Computed values

A (11-20) film of SrCaRhGa (about 11 Å thick (on the ordered crystal's own axes), with Sn for the outermost Ga) was studied in BEEF-vdW, where its E_vac − E_F equals 3.45 eV.

Lead incorporated on the antimony sublattice (site 2 of 2) in orthorhombic Ba3Sb2O (space group Pbam) (1/16 substitution) was studied in GGA-PBEsol (remark: doubtful), where its energy of substitution equals 1.17 eV.

The (10-10) surface of NiAs-type MgSe (space group P63/mmc) (10.0 Å film) was studied in GGA-PBEsol, where its ionization potential equals 6.08 eV.

a (010)-oriented orthorhombic NiAu5Cu6 surface (space group Cmmm) (film 11.7 angstroms in thickness) was studied in r²SCAN, where its ⟨d_NN⟩ equals 2.588 Å, its distance between the top and bottom atomic planes of the slab equals 9.908 Å and its minimum interatomic distance equals 2.511 Å.

trigonal AuCuSnBi (space group P3m1) was studied in LDA (remark: doubtful), where its average v_F equals 7.992 10⁵ m/s.

Zinc incorporated on the gallium sublattice in tetragonal Ag2GaBO4 (space group I-4) (1/5 substitution) was studied in MACE-MPA-0 (machine-learned potential), where its energy of substitution equals 1.44 eV.

Within r²SCAN, hexagonal ZrRu17 (space group P-6m2) (pair in the far arrangement) is found to have a length of lattice vector a of 8.196 Å, a c-axis lattice parameter of 8.599 Å and a closest separation of the Zr atom pair of 4.299 Å.

a (001)-oriented cubic V4SiSe8 surface (space group F-43m) (film 5.0 angstroms in thickness) was studied in r²SCAN (remark: doubtful), where its electron affinity equals 4.78 eV.

Within r2SCAN+rVV10, an isolated sheet of monoclinic Hf2VS4Se2 (space group C2/m) (1-layer) is found to have a density of electronic states g(E) within roughly 0.2 eV on either side of the Fermi level of 0.183 states/eV per atom, a spin polarization near E_F of 83.20 % and a highest spin moment of any atom of 1.153 μB.

Bismuth incorporated on the antimony sublattice in triclinic Ni2Sn2Sb (space group P-1) (1/6 substitution) was studied in r²SCAN, where its energy of substitution equals 0.48 eV.

A neutral vacancy on the tellurium sublattice in monoclinic ordered Hf0.75Ti0.25Se1.5Te0.5 (space group P2/m) (cell size N_atoms = 24) was studied in HSE06+D3(BJ), where its density of electronic states g(E) within roughly 0.4 eV on either side of the Fermi level equals 0.224 states/eV per atom.

Hydrogen incorporated on the oxygen sublattice in hexagonal Zr3O (space group P6_322) (1/6 substitution) was studied in HSE, where its energy of substitution equals 5.28 eV.

tetragonal CrMn2Pt (space group P4/mmm) was studied in PBEsol+DMFT, where its largest persistent d-electron local moment in the paramagnet equals 1.585 μB and its maximum equal-time d-shell moment equals 2.569 μB.

Within mBEEF, Ba2SrAu6 (space group P-31m) (remark: doubtful: the average over energy may be far from the value at the Fermi level itself, and can even change the other way) is found to have a density of electronic states g(E) within roughly 0.4 eV on either side of the Fermi level of 0.338 states/eV per atom.

Within GGA-PBEsol, Sn substituting for Si (site 4 of 4) in Ti3Mo2Si3 (space group Amm2) (8.33% Sn) is found to have a density of electronic states g(E) within roughly 0.4 eV on either side of the Fermi level of 0.757 states/eV per atom.

a (100)-oriented tetragonal U2Ir2Sn surface (space group P4/mbm) (film 7.6 angstroms in thickness) was studied in BEEF-vdW, where its E_vac − E_F equals 3.53 eV.